Simulation summary

CuIn4 intermetallic (P4/nbm) by DFT (PBEsol) → enthalpy of formation 0.02 eV per atom
Ca2Pt2In3Sn intermetallic (Cm) by r2SCAN+SOC (remark: doubtful: it includes the strain energy of another functional's geometry) → enthalpy of formation -0.81 eV per atom
cadmium zinc telluride (CdZn2Te3) (Cmc2_1) by PET-OMat-S (machine-learned potential) → enthalpy of formation -0.47 eV per atom
Au5CuSn6 (P-31m) by MACE-MPA-0 (machine-learned potential) → enthalpy of formation -0.15 eV per atom
Sr2Y2Au2Se3S3 (Pm) by SOGGA11 → enthalpy of formation -1.46 eV per atom
Sr6SiSn2 (P-62m) by hybrid DFT (HSE06) (remark: doubtful: it includes the strain energy of another functional's geometry) → enthalpy of formation -0.55 eV per atom
Y2VAsO8 (I-4m2) by DFT (r2SCAN) → enthalpy of formation -3.00 eV per atom
LaAsTe (Pnma) by DFT (r2SCAN) → enthalpy of formation -1.52 eV per atom
W2Pt2AgAu intermetallic (Imma) by hybrid DFT (HSE06) (remark: doubtful: it includes the strain energy of another functional's geometry) → enthalpy of formation -0.14 eV per atom
Co4NiPtAl6 intermetallic (C2/m) by r2SCAN+rVV10 → enthalpy of formation -0.64 eV per atom
AlB3N2P2 (Cm), 2D sheet, 1L by rSCAN (remark: doubtful: it includes the strain energy of another functional's geometry) → enthalpy of formation -0.36 eV per atom
hafnium molybdenum silicide (HfMoSi) (Pnma) by SevenNet-l3i5 (machine-learned potential) → enthalpy of formation -0.73 eV per atom
Hf5C4N (Immm) by hybrid DFT (HSE06) (remark: doubtful: it includes the strain energy of another functional's geometry) → enthalpy of formation -1.27 eV per atom
barium strontium ruthenium oxide (Ba2SrRu3O9) (R-3m) by DFT (PBEsol) → enthalpy of formation -1.93 eV per atom
LiInSi2O6 (C2/c) by DFT (r2SCAN) → enthalpy of formation -2.66 eV per atom
TiPd2Zn3 intermetallic (P4mm) by BEEF-vdW (remark: doubtful: it includes the strain energy of another functional's geometry) → enthalpy of formation -0.36 eV per atom